Simulation summary

Ag5Au5Zn2 (C2/m) by Meep, on r2SCAN -> wire-grid polarizer extinction ratio at 193 nm 11.7 dB, wire-grid transmission for the passed polarisation at 193 nm 24 %
K2CuNbS4 (Fddd) by HSEsol -> ΔEf -1.2 eV atom⁻¹
Ca2Pd6As3 (P-62m) by r2SCAN meta-GGA -> D_calc 7.70 g/cm^3, formation energy ΔEcp relative to the most competing phases -4 meV atom⁻¹, E_coh 4.16 eV atom⁻¹, D(EF) 0.24 per eV per atom
TaNb3Te8 (P-6m2) by vdW-DF3-opt2 -> cell volume per atom 26 A^3/atom